Computed values

Task: estimate the GGA-PBE result for B2 FeRh(110) in Pm-3m, no. 221 (8.5 Å slab) (remark: doubtful).
Answer: density of states within about 0.2 eV of the Fermi level 0.773 states/eV per atom

Q: What does GGA-PBEsol give for NiSi2 in P-3m1?
A: The density of states within about 0.2 eV of the Fermi level is 0.289 states/eV per atom and the mean Fermi velocity is 9.671 10⁵ m/s.